Relaxed structures from a DFT study of these cases:
- an O vacancy with added H near the interface of Si4O5N2 on Si(001)
- an O vacancy near the interface of Si4O5N2 on Si(001)

They can include metastable forms and reference structures, such as a clean host or a free molecule. Learned potentials proposed many of the starting structures, and made any amorphous part.

A periodic cell (H7N22O53Si154, charge -1), relaxed in r2SCAN:
236
Lattice="11.5491 0 0 0 11.5491 0 -0.5436 -0.5228 28.8671" pbc="T T T"
O 10.905 7.307 0.128
O 3.308 11.329 0.321
O 0.405 11.354 0.286
Si 10.309 11.415 0.491
Si 2.173 3.574 0.647
Si 9.297 3.843 0.551
O 5.148 6.036 0.58
Si 4.572 7.548 0.642
Si 4.951 11.265 0.618
Si 5.178 3.296 0.823
Si 9.473 7.457 0.989
Si 2.276 7.595 1.015
Si 1.85 11.359 1.116
Si 9.578 1.792 1.799
O 5.578 8.087 1.807
Si 5.481 5.249 2.025
Si 1.8 5.535 2.024
Si 9.576 9.582 1.96
Si 5.497 1.468 2.123
Si 1.845 1.835 2.224
Si 9.403 5.521 2.208
Si 5.557 9.674 2.271
Si 1.835 9.433 2.378
Si 7.603 1.728 3.248
Si 11.37 1.859 3.411
Si 7.413 5.609 3.397
Si 11.42 5.566 3.429
Si 7.638 9.658 3.381
Si 3.668 5.568 3.499
Si 11.362 9.46 3.517
Si 3.712 1.731 3.621
Si 3.716 9.573 3.729
Si 7.529 3.657 4.718
Si 7.533 7.611 4.691
Si 7.618 -0.057 4.805
Si 11.39 7.504 4.816
Si 11.401 11.451 4.79
Si 3.731 3.692 4.907
Si 11.411 3.706 4.856
Si 3.732 7.521 4.867
Si 3.677 11.453 5.045
Si 9.44 7.537 6.131
Si 5.7 -0.111 6.209
Si 9.511 -0.1 6.188
Si 1.784 3.686 6.235
Si 5.683 3.681 6.202
Si 9.447 3.706 6.154
Si 1.778 7.54 6.19
Si 5.681 7.56 6.173
Si 1.715 11.433 6.265
Si 5.698 5.632 7.543
Si 9.46 5.632 7.533
Si 5.681 9.491 7.534
Si 9.492 9.484 7.503
Si 1.783 1.786 7.619
Si 5.682 1.78 7.583
Si 9.502 1.801 7.563
Si 1.794 5.632 7.579
Si 1.776 9.472 7.556
Si 3.751 1.771 8.924
Si 7.591 1.772 8.94
Si -0.151 5.636 8.917
Si 3.755 5.639 8.913
Si 7.582 5.634 8.946
Si -0.143 9.484 8.9
Si 3.743 9.496 8.881
Si 7.592 9.494 8.906
Si -0.134 1.786 8.951
Si -0.115 -0.156 10.301
Si 3.765 -0.154 10.281
Si 7.593 -0.15 10.31
Si -0.121 3.703 10.287
Si 3.766 3.694 10.273
Si 7.583 3.69 10.28
Si -0.133 7.585 10.269
Si 3.776 7.591 10.266
Si 7.596 7.587 10.277
Si 1.85 -0.147 11.641
Si 1.833 3.685 11.618
Si 9.5 3.663 11.622
Si 1.826 7.6 11.593
Si 9.508 7.596 11.645
Si 5.666 -0.152 11.688
Si 9.518 -0.153 11.678
Si 5.679 3.704 11.66
Si 5.696 7.601 11.665
Si 9.513 5.613 12.88
Si 1.883 5.654 12.893
Si 1.825 1.764 13.023
Si 5.674 1.78 13.046
Si 9.493 1.767 13.043
Si 5.77 5.652 12.978
Si 1.86 9.494 13.025
Si 5.704 9.501 13.105
Si 9.479 9.498 13.074
Si -0.083 5.569 14.143
Si 7.709 5.478 14.327
Si 3.805 5.687 14.26
Si -0.114 1.73 14.385
Si 7.58 1.708 14.442
Si 3.746 1.813 14.413
Si -0.091 9.506 14.351
Si 3.763 9.45 14.463
Si 7.601 9.555 14.554
Si 0.005 7.471 15.479
Si 0.056 3.729 15.61
Si 7.717 7.472 15.614
Si 3.793 3.827 15.686
Si -0.255 -0.183 15.809
Si 3.679 -0.132 15.756
Si 3.852 7.487 15.823
Si 7.664 3.511 15.922
Si 7.521 -0.07 16.085
Si 5.737 4.462 16.84
Si 9.719 4.005 16.91
Si 5.888 6.806 16.904
Si 1.81 6.901 16.855
Si 9.711 7.242 16.868
Si 1.703 0.173 16.981
H 1.75 1.667 17.016
Si 1.902 4.393 16.957
Si 5.408 -0.119 17.335
O 7.545 2.228 17.312
Si 9.518 -0.051 17.469
N 9.797 5.614 17.471
H 9.87 3.29 18.192
O 1.397 7.814 18.168
O 5.144 10.059 18.261
N 5.279 1.264 18.448
O 1.984 3.662 18.438
O 5.85 3.914 18.43
O 10.027 1.105 18.541
Si 6.548 2.441 18.533
O 6.266 6.985 18.494
N 9.909 7.771 18.535
O 9.335 10.271 18.519
Si 9.938 6.127 19.087
Si 1.682 -0.081 19.312
Si 9.312 9.001 19.509
Si 4.261 9.904 19.639
Si 1.653 8.369 19.655
O 3.263 8.631 19.699
N 3.348 -0.174 19.753
Si 4.29 1.267 19.842
N 0.883 1.488 19.846
Si 1.761 3.035 19.921
Si 7.128 7.032 19.858
Si 10.712 1.336 20.006
O 7.261 2.204 19.969
N 7.714 8.656 20.034
N 0.971 9.974 19.971
N 8.521 5.952 20.076
N 3.279 2.527 20.598
Si 0.163 5.756 20.644
O 1.147 7.124 20.629
O 1.029 4.319 20.711
O 7.403 -0.321 20.819
O 10.007 2.525 20.869
H 6.143 6.725 20.899
O 10.202 9.103 20.915
O 5.293 9.667 20.862
O 10.514 0.049 20.962
Si 6.9 9.717 21.083
Si 6.888 1.179 21.184
Si -0.206 10.233 21.202
N 5.202 1.185 21.354
Si 8.923 5.637 21.709
N 10.64 5.842 22.022
Si 3.728 1.663 22.109
H 2.739 0.587 22.171
Si 9.116 2.675 22.236
O 8.491 4.163 22.219
O 7.839 1.68 22.395
O 8.021 6.681 22.558
O 7.232 9.266 22.62
O 0.54 10.404 22.647
Si 7.167 7.808 23.317
O 5.582 7.407 23.369
O 10.035 2.429 23.54
H 1.461 5.123 23.614
O 3.86 2.099 23.681
Si 10.901 6.16 23.692
O 10.726 7.759 24.014
Si 0.975 10.906 24.15
H 7.028 4.395 24.327
N 0.807 5.476 24.3
O 3.18 8.09 24.335
O 2.477 -0.059 24.415
O 9.617 5.535 24.482
O 0.003 0.569 24.585
Si 4.661 7.518 24.691
Si 3.538 1.064 24.936
Si 10.43 1.678 24.909
N 7.784 7.749 24.919
N 0.833 9.485 25.098
N 7.069 4.957 25.166
Si 8.342 6.092 25.315
Si 10.857 8.755 25.292
O 4.891 0.306 25.413
O 4.558 6.037 25.388
O 9.748 9.922 25.404
Si 2.151 8.512 25.542
O 9.177 0.93 25.617
N 5.335 8.637 25.811
O 10.983 2.788 25.938
Si 1.317 5.562 25.948
Si 7.018 8.84 26.03
N 7.242 10.562 26.02
O 2.997 1.954 26.174
Si 5.699 5.156 26.169
O 1.796 7.084 26.23
Si 8.873 11.016 26.237
O 2.45 4.485 26.386
Si 5.907 -0.06 26.641
O 2.915 9.404 26.644
O 10.845 7.906 26.665
N 5.07 3.683 26.794
N 8.829 6.163 26.941
Si 3.374 3.307 27.02
N -0.034 5.258 26.97
Si 4.412 9.126 27.16
O 6.475 1.313 27.296
Si -0.419 3.615 27.311
O 6.263 6.047 27.417
Si 10.425 6.514 27.392
O 7.415 8.393 27.549
O 9.22 10.989 27.827
Si 6.056 2.764 27.927
Si 7.597 6.809 27.95
N 5.073 10.558 27.864
O 0.702 2.856 28.187
O 4.339 7.911 28.207
O 9.854 3.58 28.268
O 7.405 3.455 28.494
H 1.205 7.311 28.529
N 3.17 3.011 28.735

A periodic cell (H7N22O53Si154, charge +1), relaxed in r2SCAN:
236
Lattice="11.5491 0 0 0 11.5491 0 -0.5436 -0.5228 28.8671" pbc="T T T"
O 10.908 7.298 0.159
O 3.306 11.326 0.329
O 0.398 11.35 0.299
Si 10.304 11.417 0.499
Si 9.294 3.844 0.565
O 5.15 6.028 0.59
Si 4.948 11.259 0.63
Si 2.188 3.56 0.656
Si 4.572 7.539 0.654
Si 5.188 3.286 0.827
Si 9.467 7.449 1.006
Si 2.272 7.587 1.015
Si 1.847 11.351 1.121
Si 9.562 1.789 1.808
O 5.557 8.074 1.838
Si 5.472 5.238 2.034
Si 1.793 5.526 2.023
Si 9.556 9.58 1.962
Si 5.487 1.462 2.136
Si 1.837 1.827 2.232
Si 9.383 5.515 2.227
Si 5.539 9.665 2.285
Si 1.821 9.422 2.377
Si 7.587 1.719 3.261
Si 11.354 1.857 3.41
Si 7.393 5.601 3.414
Si 11.407 5.557 3.429
Si 7.62 9.651 3.389
Si 3.652 5.56 3.504
Si 11.343 9.453 3.513
Si 3.698 1.724 3.629
Si 3.692 9.565 3.736
Si 7.501 3.646 4.732
Si 7.503 7.607 4.701
Si 7.588 -0.067 4.816
Si 11.361 7.497 4.812
Si 11.37 11.446 4.781
Si 3.704 3.685 4.913
Si 11.384 3.699 4.859
Si 3.703 7.512 4.87
Si 3.647 11.446 5.048
Si 9.413 7.529 6.132
Si 9.484 -0.109 6.188
Si 1.753 3.678 6.236
Si 5.649 3.667 6.214
Si 9.42 3.696 6.159
Si 1.743 7.531 6.185
Si 5.646 7.553 6.181
Si 5.663 11.423 6.218
Si 1.675 11.432 6.252
Si 5.656 5.622 7.547
Si 9.427 5.626 7.534
Si 1.722 9.472 7.534
Si 5.625 9.479 7.549
Si 9.454 9.475 7.503
Si 1.737 1.776 7.613
Si 5.633 1.761 7.592
Si 9.464 1.789 7.567
Si 1.754 5.625 7.575
Si 3.692 1.746 8.928
Si 7.547 1.752 8.937
Si 3.708 5.628 8.913
Si 7.543 5.626 8.941
Si 11.363 5.627 8.919
Si 3.661 9.493 8.875
Si 7.55 9.487 8.901
Si 11.368 9.482 8.896
Si 11.376 1.774 8.954
Si -0.162 -0.167 10.307
Si 3.674 -0.175 10.296
Si 7.539 -0.166 10.315
Si -0.162 3.692 10.286
Si 3.7 3.675 10.263
Si 7.533 3.676 10.265
Si -0.16 7.584 10.262
Si 3.677 7.589 10.255
Si 7.546 7.58 10.268
Si 9.448 3.632 11.603
Si 1.782 3.652 11.631
Si 5.619 3.684 11.629
Si 1.759 7.556 11.648
Si 9.477 7.606 11.614
Si 5.606 7.657 11.605
Si 1.768 -0.181 11.692
Si 5.59 -0.166 11.668
Si 9.471 -0.163 11.678
Si 9.501 5.607 12.813
Si 5.578 5.697 12.848
Si 5.585 1.758 13.016
Si 9.45 1.754 13.049
Si 1.78 5.584 12.954
Si 1.752 1.752 13.058
Si 1.809 9.447 13.085
Si 5.638 9.512 13.114
Si 9.459 9.485 13.071
Si 7.566 5.773 14.046
Si -0.206 5.423 14.225
Si 3.728 5.679 14.291
Si -0.185 1.688 14.438
Si 7.499 1.717 14.391
Si 3.688 1.797 14.42
Si -0.154 9.403 14.407
Si 3.729 9.461 14.519
Si 7.579 9.617 14.526
Si 7.387 3.862 15.298
Si -0.095 7.324 15.524
Si 7.587 7.538 15.611
Si 3.655 3.802 15.704
Si -0.194 -0.254 15.815
Si 3.735 -0.105 15.812
Si -0.206 3.611 15.821
Si 3.775 7.478 15.857
Si 7.614 -0.026 16.072
Si 9.135 3.747 16.759
Si 5.649 4.435 16.784
Si 9.557 7.127 16.842
Si 5.812 6.789 16.936
Si 1.734 6.886 16.905
Si 1.743 0.169 17.011
H 1.718 1.666 17.007
Si 1.765 4.368 17.027
Si 5.559 -0.045 17.321
Si 9.667 -0.064 17.48
N 9.246 5.37 17.591
O 8.307 2.701 17.779
H 8.256 5.481 17.856
O 1.372 7.891 18.163
O 5.332 10.11 18.223
O 6.093 3.961 18.334
N 5.616 1.351 18.432
O 10.208 1.091 18.544
O 2.04 3.65 18.48
O 6.403 6.9 18.477
N 9.858 7.615 18.488
O 9.477 10.195 18.453
Si 6.891 2.57 18.61
Si 9.916 6.035 19.18
Si 1.813 -0.048 19.343
Si 9.396 8.941 19.466
N 3.527 -0.095 19.624
Si 1.756 8.4 19.645
O 3.371 8.675 19.572
Si 4.393 9.944 19.565
Si 4.497 1.338 19.799
N 1.001 1.487 19.924
Si 7.164 7.048 19.906
Si 10.827 1.317 20.047
Si 1.871 3.03 19.973
N 7.798 8.658 20.018
N 1.134 10.005 20.027
O 7.388 2.308 20.114
N 8.524 5.926 20.166
N 3.424 2.545 20.578
O 1.232 7.113 20.581
O 1.115 4.318 20.75
Si 0.257 5.748 20.697
O 7.514 -0.306 20.791
O 10.354 9.037 20.814
O 5.387 9.684 20.813
O 10.577 0.001 20.942
O 10.1 2.506 20.888
H 6.13 6.807 20.91
Si 6.991 9.736 21.072
Si 7.011 1.178 21.242
Si -0.111 10.21 21.206
N 5.328 1.183 21.343
Si 8.96 5.627 21.801
N 10.695 5.86 22.034
H 2.859 0.538 22.093
Si 3.837 1.629 22.085
Si 9.219 2.656 22.276
O 8.565 4.132 22.256
O 7.97 1.626 22.462
O 8.026 6.687 22.573
O 7.302 9.272 22.602
O 0.565 10.384 22.671
Si 7.191 7.831 23.342
O 5.605 7.455 23.372
O 10.162 2.442 23.555
O 3.922 2.063 23.651
Si 10.949 6.172 23.726
H 1.22 4.715 23.75
O 10.792 7.759 24.056
Si 1.011 10.9 24.176
H 7.06 4.379 24.347
N 0.847 5.471 24.31
O 3.205 8.108 24.346
O 2.518 -0.062 24.38
O 9.618 5.552 24.443
O 0.051 0.566 24.618
Si 4.682 7.529 24.702
Si 3.576 1.053 24.929
Si 10.482 1.676 24.944
N 7.814 7.762 24.932
N 0.863 9.496 25.132
N 7.089 4.965 25.169
Si 8.362 6.096 25.326
Si 10.89 8.766 25.338
O 4.917 0.294 25.422
O 4.582 6.041 25.379
O 9.773 9.926 25.418
O 9.204 0.932 25.604
Si 2.179 8.514 25.557
N 5.361 8.636 25.83
O 11.005 2.8 25.966
Si 1.337 5.557 25.97
N 7.263 10.565 26.029
O 3.017 1.96 26.143
Si 7.042 8.845 26.052
Si 5.715 5.156 26.172
O 1.794 7.085 26.22
Si 8.892 11.025 26.243
O 2.465 4.477 26.394
Si 5.927 -0.064 26.66
O 10.863 7.918 26.708
O 2.94 9.393 26.668
N 5.085 3.682 26.796
N 8.855 6.163 26.946
Si 3.392 3.297 27.021
N -0.01 5.262 27.006
Si 4.437 9.119 27.183
O 6.491 1.313 27.305
Si -0.403 3.621 27.346
O 6.28 6.049 27.417
Si 10.446 6.517 27.424
O 7.443 8.391 27.565
O 9.229 11.011 27.832
Si 6.071 2.765 27.932
N 5.091 10.556 27.883
Si 7.613 6.803 27.956
O 0.713 2.839 28.202
O 4.365 7.903 28.227
O 9.872 3.591 28.305
O 7.418 3.465 28.49
H 1.204 7.308 28.528
N 3.182 2.994 28.734

A periodic cell (H7N22O53Si154, charge +1), relaxed in r2SCAN:
236
Lattice="11.5491 0 0 0 11.5491 0 -0.5436 -0.5228 28.8671" pbc="T T T"
O 10.896 7.365 0.117
O 0.397 11.348 0.294
O 3.302 11.322 0.325
Si 10.303 11.418 0.501
Si 9.294 3.841 0.561
O 5.131 6.031 0.579
Si 4.555 7.543 0.646
Si 4.943 11.262 0.635
Si 2.185 3.554 0.665
Si 5.185 3.284 0.836
Si 9.47 7.468 1.008
Si 2.261 7.587 1.032
Si 1.844 11.35 1.123
Si 9.56 1.79 1.808
O 5.565 8.08 1.806
Si 5.471 5.246 2.025
Si 1.794 5.52 2.031
Si 9.554 9.591 1.973
Si 5.487 1.461 2.142
Si 1.835 1.822 2.238
Si 9.402 5.521 2.213
Si 5.54 9.664 2.281
Si 1.817 9.426 2.387
Si 7.588 1.718 3.264
Si 11.352 1.855 3.414
Si 7.402 5.605 3.397
Si 11.411 5.555 3.436
Si 7.617 9.651 3.394
Si 3.657 5.558 3.506
Si 11.342 9.454 3.523
Si 3.697 1.721 3.634
Si 3.696 9.561 3.737
Si 7.506 3.652 4.725
Si 7.507 7.603 4.698
Si 7.588 -0.068 4.821
Si 11.364 7.496 4.817
Si 11.369 11.446 4.788
Si 3.707 3.684 4.915
Si 11.385 3.697 4.864
Si 3.705 7.51 4.873
Si 3.65 11.441 5.051
Si 9.414 7.526 6.134
Si 9.484 -0.11 6.193
Si 1.756 3.677 6.239
Si 5.655 3.668 6.21
Si 9.421 3.696 6.161
Si 1.746 7.53 6.19
Si 5.651 7.549 6.179
Si 5.665 11.422 6.221
Si 1.678 11.43 6.256
Si 5.66 5.621 7.548
Si 9.43 5.624 7.537
Si 1.725 9.471 7.54
Si 5.631 9.474 7.547
Si 9.457 9.473 7.505
Si 1.741 1.774 7.617
Si 5.639 1.763 7.59
Si 9.466 1.788 7.568
Si 1.757 5.623 7.579
Si 3.7 1.746 8.927
Si 7.55 1.752 8.939
Si 3.713 5.626 8.915
Si 7.545 5.624 8.943
Si 11.365 5.625 8.922
Si 3.669 9.489 8.875
Si 7.552 9.483 8.902
Si 11.369 9.479 8.901
Si 11.377 1.772 8.955
Si -0.16 -0.169 10.309
Si 3.692 -0.176 10.294
Si 7.543 -0.169 10.313
Si -0.161 3.689 10.289
Si 3.705 3.673 10.263
Si 7.537 3.675 10.267
Si -0.16 7.581 10.268
Si 3.681 7.588 10.256
Si 7.55 7.577 10.271
Si 9.45 3.633 11.609
Si 1.785 3.651 11.629
Si 5.624 3.681 11.629
Si 1.762 7.552 11.649
Si 9.476 7.599 11.623
Si 5.61 7.654 11.608
Si 1.783 -0.183 11.677
Si 5.604 -0.168 11.678
Si 9.469 -0.166 11.679
Si 9.496 5.603 12.829
Si 5.58 5.692 12.847
Si 1.765 1.743 13.044
Si 5.605 1.761 13.026
Si 9.454 1.751 13.049
Si 1.771 5.579 12.956
Si 1.82 9.453 13.074
Si 5.653 9.505 13.123
Si 9.461 9.483 13.072
Si 7.554 5.764 14.06
Si -0.206 5.419 14.237
Si 3.726 5.673 14.28
Si -0.17 1.683 14.416
Si 7.515 1.739 14.413
Si 3.697 1.8 14.414
Si -0.141 9.406 14.39
Si 3.735 9.457 14.513
Si 7.592 9.589 14.547
Si 7.396 3.876 15.348
Si -0.103 7.346 15.511
Si 7.612 7.506 15.644
Si 3.655 3.802 15.7
Si -0.198 -0.254 15.8
Si 3.746 -0.104 15.804
Si -0.245 3.578 15.809
Si 3.776 7.471 15.846
Si 7.617 -0.028 16.068
Si 9.136 3.842 16.831
Si 5.638 4.437 16.805
Si 5.804 6.785 16.933
Si 1.727 6.869 16.87
Si 9.586 7.027 16.861
Si 1.743 0.173 16.985
H 1.721 1.67 16.999
Si 1.737 4.349 16.981
Si 5.569 -0.04 17.32
Si 9.66 -0.065 17.471
N 9.518 5.369 17.559
O 8.309 2.765 17.843
O 1.373 7.84 18.168
O 5.333 10.116 18.227
N 5.627 1.348 18.446
O 6.031 3.957 18.368
O 10.19 1.096 18.543
O 2.03 3.656 18.456
O 6.281 6.948 18.509
N 9.867 7.621 18.495
O 9.473 10.211 18.472
Si 6.884 2.6 18.633
Si 9.875 6.011 19.098
Si 1.803 -0.044 19.312
Si 9.393 8.933 19.451
N 3.513 -0.097 19.621
Si 1.745 8.416 19.618
O 3.357 8.682 19.572
Si 4.386 9.945 19.558
Si 4.488 1.334 19.788
N 0.987 1.49 19.91
Si 1.868 3.022 19.933
Si 7.142 7.045 19.867
Si 10.815 1.314 20.034
N 7.794 8.644 20.009
N 1.111 10.01 19.998
O 7.357 2.318 20.152
N 8.515 5.912 20.153
Si 0.28 5.764 20.54
N 3.411 2.545 20.564
O 1.206 7.142 20.604
O 1.095 4.325 20.713
O 7.492 -0.32 20.787
O 10.341 9.032 20.822
O 5.374 9.666 20.812
O 10.568 0.008 20.948
O 10.085 2.5 20.902
H 6.173 6.784 20.934
Si 6.979 9.717 21.056
Si 6.972 1.156 21.24
Si -0.123 10.21 21.187
N 5.294 1.162 21.348
Si 8.854 5.575 21.767
H 2.803 0.554 22.085
Si 3.802 1.624 22.073
N 10.72 5.657 22.088
Si 9.178 2.59 22.276
O 8.546 4.091 22.278
H 10.926 4.665 22.281
O 7.934 1.577 22.478
O 8.059 6.663 22.617
O 7.3 9.249 22.59
O 0.573 10.377 22.648
Si 7.186 7.824 23.347
O 5.603 7.434 23.378
O 3.904 2.057 23.642
O 10.14 2.431 23.552
H 1.626 5.664 23.714
Si 10.932 6.238 23.81
O 10.694 7.835 23.901
Si 1.013 10.888 24.152
O 2.511 -0.07 24.384
H 7.048 4.365 24.354
N 0.846 5.567 24.358
O 3.182 8.06 24.353
O 9.652 5.566 24.522
O 0.037 0.54 24.599
Si 4.676 7.513 24.709
Si 3.564 1.058 24.925
Si 10.483 1.661 24.94
N 7.804 7.759 24.94
N 0.85 9.459 25.089
N 7.081 4.957 25.171
Si 10.854 8.775 25.256
O 4.908 0.305 25.425
O 4.574 6.02 25.371
Si 8.337 6.097 25.352
O 9.757 9.936 25.4
O 9.201 0.934 25.607
Si 2.172 8.508 25.573
N 5.345 8.632 25.828
O 11.022 2.785 25.951
Si 1.341 5.583 26.037
N 7.251 10.565 26.028
O 3.002 1.969 26.135
Si 7.025 8.846 26.059
Si 5.703 5.144 26.18
Si 8.879 11.027 26.246
O 1.853 7.095 26.31
O 2.463 4.491 26.428
O 10.842 7.83 26.555
O 2.935 9.443 26.631
Si 5.918 -0.057 26.663
N 5.079 3.672 26.8
Si 3.385 3.292 27.032
N -0.034 5.247 27
N 8.818 6.147 26.969
Si 4.418 9.134 27.178
O 6.496 1.314 27.306
Si -0.405 3.597 27.34
O 6.255 6.056 27.414
Si 10.416 6.504 27.401
O 7.425 8.39 27.569
O 9.229 10.995 27.828
Si 6.067 2.761 27.943
N 5.085 10.56 27.882
Si 7.585 6.804 27.98
O 0.713 2.835 28.204
O 4.317 7.911 28.209
O 9.855 3.557 28.272
O 7.408 3.474 28.496
H 1.182 7.307 28.551
N 3.178 2.981 28.739

A periodic cell (H7N22O53Si154, charge +1), relaxed in r2SCAN:
236
Lattice="11.5491 0 0 0 11.5491 0 -0.5436 -0.5228 28.8671" pbc="T T T"
O 10.909 7.291 0.158
O 3.307 11.329 0.322
O 0.399 11.353 0.294
Si 10.305 11.421 0.502
Si 9.297 3.847 0.566
O 5.164 6.03 0.585
Si 4.579 7.539 0.65
Si 4.948 11.262 0.629
Si 2.19 3.564 0.653
Si 5.191 3.291 0.826
Si 9.467 7.449 1.005
Si 2.279 7.587 1.011
Si 1.848 11.353 1.117
Si 9.564 1.793 1.809
O 5.564 8.078 1.831
Si 5.477 5.242 2.034
Si 1.795 5.527 2.022
Si 9.556 9.581 1.96
Si 5.489 1.465 2.134
Si 1.839 1.829 2.228
Si 9.384 5.516 2.228
Si 5.541 9.667 2.285
Si 1.822 9.423 2.373
Si 7.588 1.721 3.261
Si 11.358 1.859 3.41
Si 7.395 5.602 3.417
Si 11.409 5.559 3.429
Si 7.621 9.652 3.39
Si 3.654 5.561 3.502
Si 11.345 9.452 3.511
Si 3.699 1.725 3.628
Si 3.693 9.565 3.734
Si 7.503 3.647 4.734
Si 7.505 7.608 4.703
Si 7.59 -0.067 4.817
Si 11.364 7.498 4.814
Si 11.371 11.446 4.78
Si 3.706 3.685 4.913
Si 11.387 3.7 4.86
Si 3.705 7.512 4.871
Si 3.648 11.446 5.047
Si 9.415 7.529 6.134
Si 9.486 -0.109 6.189
Si 1.756 3.678 6.238
Si 5.65 3.667 6.214
Si 9.422 3.696 6.161
Si 1.746 7.531 6.189
Si 5.647 7.551 6.181
Si 5.664 11.423 6.219
Si 1.677 11.431 6.253
Si 5.657 5.621 7.549
Si 9.429 5.625 7.536
Si 1.724 9.472 7.539
Si 5.628 9.477 7.548
Si 9.456 9.475 7.505
Si 1.739 1.775 7.616
Si 5.634 1.761 7.593
Si 9.466 1.788 7.568
Si 1.756 5.624 7.578
Si 3.695 1.745 8.932
Si 7.548 1.752 8.939
Si 3.711 5.626 8.917
Si 7.544 5.624 8.943
Si 11.364 5.625 8.922
Si 3.666 9.491 8.877
Si 7.55 9.484 8.903
Si 11.368 9.48 8.901
Si 11.376 1.772 8.956
Si -0.162 -0.168 10.311
Si 3.687 -0.178 10.299
Si 7.54 -0.168 10.315
Si -0.164 3.689 10.29
Si 3.7 3.674 10.268
Si 7.535 3.675 10.268
Si -0.161 7.581 10.267
Si 3.678 7.588 10.258
Si 7.547 7.577 10.271
Si 9.448 3.633 11.61
Si 1.779 3.651 11.635
Si 5.622 3.68 11.633
Si 9.475 7.6 11.622
Si 5.607 7.653 11.608
Si 1.778 -0.185 11.683
Si 5.601 -0.168 11.681
Si 9.467 -0.166 11.681
Si 1.759 7.55 11.651
Si 9.497 5.604 12.829
Si 5.576 5.692 12.85
Si 1.763 1.742 13.049
Si 5.6 1.76 13.031
Si 1.764 5.58 12.963
Si 9.453 1.751 13.052
Si 1.81 9.448 13.078
Si 5.649 9.503 13.124
Si 9.459 9.482 13.074
Si 7.555 5.766 14.058
Si -0.214 5.424 14.248
Si 3.72 5.668 14.285
Si -0.171 1.678 14.422
Si 7.514 1.734 14.415
Si 3.693 1.802 14.422
Si -0.149 9.4 14.4
Si 3.727 9.458 14.51
Si 7.59 9.588 14.547
Si 7.399 3.877 15.342
Si -0.13 7.345 15.537
Si 7.602 7.506 15.649
Si 3.649 3.801 15.717
Si -0.198 -0.259 15.808
Si 3.734 -0.108 15.805
Si -0.234 3.576 15.81
Si 3.752 7.472 15.839
Si 7.617 -0.035 16.071
Si 9.145 3.824 16.815
Si 5.644 4.444 16.8
Si 5.78 6.793 16.913
Si 1.711 6.881 16.888
Si 9.556 7.016 16.895
Si 1.739 0.167 17.001
H 1.72 1.665 17.012
Si 1.734 4.358 17.008
Si 5.56 -0.05 17.31
Si 9.661 -0.087 17.48
N 9.503 5.345 17.579
O 8.313 2.741 17.822
O 1.372 7.884 18.161
O 5.332 10.111 18.224
N 5.617 1.347 18.43
O 6.071 3.97 18.366
O 2.013 3.666 18.48
O 6.264 6.974 18.495
O 9.471 10.171 18.465
O 10.19 1.068 18.554
Si 6.88 2.575 18.6
N 9.854 7.581 18.552
Si 9.967 5.964 19.099
Si 1.805 -0.048 19.33
Si 9.412 8.924 19.483
N 3.52 -0.097 19.623
Si 1.748 8.4 19.638
O 3.363 8.678 19.582
Si 4.386 9.944 19.558
Si 4.488 1.338 19.789
N 0.993 1.489 19.92
H 8.02 4.889 19.895
Si 7.074 7.094 19.869
Si 10.822 1.312 20.043
Si 1.86 3.035 19.965
N 1.121 10.007 20.022
O 7.357 2.344 20.126
N 8.445 5.791 20.135
N 7.811 8.628 20.056
N 3.417 2.547 20.569
O 1.224 7.116 20.583
Si 0.252 5.75 20.676
O 7.507 -0.297 20.767
O 1.104 4.316 20.765
O 10.345 9.05 20.846
O 5.391 9.67 20.801
O 10.085 2.511 20.878
H 6.109 6.769 20.915
O 10.578 0.014 20.967
Si 6.989 9.749 21.073
Si 6.995 1.184 21.232
Si -0.109 10.219 21.213
N 5.315 1.175 21.34
Si 8.976 5.631 21.874
N 10.686 5.896 22.023
H 2.839 0.549 22.091
Si 3.823 1.632 22.076
O 8.548 4.127 22.234
Si 9.213 2.64 22.269
O 7.96 1.621 22.454
O 8.024 6.749 22.502
O 7.294 9.31 22.611
O 0.577 10.387 22.674
Si 7.187 7.862 23.335
O 5.608 7.465 23.361
O 3.922 2.069 23.643
O 10.149 2.453 23.554
Si 10.955 6.193 23.723
H 1.175 4.684 23.754
O 10.8 7.767 24.081
Si 1.016 10.912 24.175
N 0.837 5.466 24.3
O 3.21 8.121 24.337
O 2.522 -0.053 24.381
H 7.072 4.354 24.359
O 9.58 5.57 24.369
O 0.053 0.58 24.608
Si 4.685 7.538 24.695
Si 3.581 1.063 24.924
Si 10.481 1.684 24.943
N 7.816 7.77 24.916
N 0.869 9.512 25.138
N 7.086 4.974 25.155
Si 8.357 6.106 25.315
O 4.921 0.301 25.416
O 4.585 6.049 25.369
Si 10.9 8.783 25.358
O 9.776 9.935 25.425
O 9.206 0.94 25.602
Si 2.185 8.524 25.55
N 5.367 8.641 25.823
O 11 2.815 25.959
Si 1.34 5.56 25.962
Si 7.046 8.855 26.045
N 7.265 10.573 26.024
O 3.022 1.969 26.137
Si 5.714 5.162 26.165
O 1.791 7.09 26.196
Si 8.892 11.034 26.249
O 2.47 4.484 26.382
Si 5.927 -0.058 26.659
O 10.875 7.936 26.727
O 2.947 9.392 26.666
N 5.089 3.69 26.791
N 8.871 6.172 26.924
Si 3.395 3.305 27.019
N -0.007 5.269 26.996
Si 4.445 9.12 27.182
O 6.491 1.321 27.3
Si -0.401 3.628 27.345
O 6.292 6.058 27.4
Si 10.457 6.526 27.424
O 7.458 8.394 27.551
O 9.226 11.023 27.835
Si 6.074 2.772 27.932
Si 7.626 6.806 27.946
N 5.095 10.558 27.88
O 0.721 2.845 28.19
O 4.375 7.898 28.217
O 9.878 3.6 28.306
O 7.426 3.47 28.48
H 1.214 7.303 28.522
N 3.185 3.002 28.729
